First-principles data

Task: estimate the HSE06 ΔSCF on r2SCAN geometries result for a Ga atom (neighbours O at 1.86, 1.88, 1.95, 2.01 and 2.02 Å; nearest metal Zn at 2.79 Å; 2.38 Å from the defect) at an O vacancy (charge +2; the missing O was bonded to 1 In, 2 Ga and 1 Zn; nearest metals In at 2.3 Å, Zn at 2.3 Å, Ga at 2.4 Å, Ga at 2.7 Å and Ga at 2.9 Å) in glassy InGaZnO4 (remark: not checked against measurements; a learned potential made the glass; includes a lasting rearrangement of the glass; without the cell's charged background, about 0.2 eV higher per unit of positive charge).
Answer: gallium 2p core-level binding energy minus its mean value in the film without defects -0.11 eV